{"compound": "TeSe₃O", "space_group": "P1, No. 1", "method": "derived from a search for surface states (r2SCAN+rVV10)", "remark": "a learned potential puts a cut that couldn't be used 0.14 J/m² lower", "semilocal Eg(surface)/Eg(bulk) [%]": 58}
{"compound": "Sc₁₁W₅O₃₂", "space_group": "P2, No. 3", "method": "r2SCAN+U", "volumetric mass density [g/cm3]": 5.74, "formation energy with respect to competing phases [meV/atom]": 24}
{"compound": "Ag₂FeS₃", "space_group": "Cc, No. 9", "method": "r2SCAN meta-GGA", "ΔHf [eV per atom]": -0.25}
{"compound": "Na₄Al₃Ge₃O₁₂(OH) sodalite", "space_group": "R3c, No. 161", "method": "r2SCAN meta-GGA", "net spin moment [Bohr magnetons per atom]": 0.00}
{"compound": "HoAgO₂", "space_group": "R3̄m, No. 166", "method": "r2SCAN meta-GGA", "volumetric mass density [g/cm3]": 7.82, "formation energy with respect to competing phases [meV/atom]": -3}
{"compound": "Mg₂ZnBeTe₄", "space_group": "Pc, No. 7", "method": "r2SCAN+rVV10", "volumetric mass density [g/cm3]": 4.52, "formation energy with respect to competing phases [meV/atom]": 27, "cohesive energy of the solid [eV per atom]": 3.12}
{"compound": "CaTi₄SiN₃", "space_group": "Pmma, No. 51", "system": "(001) facet", "method": "r2SCAN meta-GGA", "surface energy [J m⁻²]": 0.33}
{"compound": "Pd₃Cu₂Au₄Sn", "space_group": "Cmmm, No. 65", "system": "(131) facet", "method": "r2SCAN+rVV10", "surface energy [J m⁻²]": 1.51}
{"compound": "Ba₄CuNiTi₂O₁₂", "space_group": "Cm, No. 8", "method": "r2SCAN meta-GGA", "remark": "the magnetic order is undecided", "net spin moment [Bohr magnetons per atom]": 0.05}
{"compound": "Hf₁₁WN₁₆", "space_group": "P2, No. 3", "system": "ISPIN = 1", "method": "r2SCANh", "ΔHf [eV per atom]": -1.63}
{"compound": "Mg2CdZnS4", "space_group": "Pmn21", "system": "P on S's site", "method": "r2SCAN, against HSE06's band edges", "donor ionisation energy (EC − ED) [eV]": 2.81, "acceptor ionisation energy (EA − EV) [eV]": 1.48, "deepest defect transition level, from the nearer of the VBM and CBM [eV]": 1.48, "peak position of the acceptor luminescence band [eV]": 1.47, "classical barrier for nonradiative carrier capture [eV]": 0.91}
{"compound": "NiCr₃Ru₄(BO₃)₈", "space_group": "R3̄, No. 148", "method": "r2SCAN+U", "shear modulus [GPa]": 108, "modulus of elasticity [GPa]": 276}
{"compound": "TaAu₂", "space_group": "Cmcm, No. 63", "system": "(001) facet", "method": "r2SCAN meta-GGA", "E_vac − EF [eV]": 4.91}
{"compound": "BaCuAl₄Si₂", "space_group": "R3̄m, No. 166", "method": "r2SCAN meta-GGA", "ΔHf [eV per atom]": -0.28}
{"compound": "wurtzite gallium monophosphide", "space_group": "P6₃mc, No. 186", "system": "(101̄0) facet", "method": "RPBE", "RPBE-calculated hydrogen adsorption energy ΔE_H* [eV]": 0.39}
{"compound": "Ni2SnSb", "space_group": "P-6m2", "method": "r2SCAN+rVV10", "net spin moment [Bohr magnetons per atom]": 0.00}